[r2SCAN+rVV10] clean β-Ga2O3(010) surface, surface Ga atom (bonded to 3 O, and to F of the adsorbate; 0.1 Å below the adsorbate-free surface's top heavy atom) beside reacted SiF4 (split into F3Si (on Ga and O) and F (on Ga)), adsorption density 0.73 nm⁻² (remark: the surface is metastable, as it has a lower form; other products may be lower): minimum Ga–O bond length = 1.76 angstrom, max. Ga-O bond distance = 1.87 angstrom, distance from surface Ga to the bonded F atom of the adsorbate = 1.94 angstrom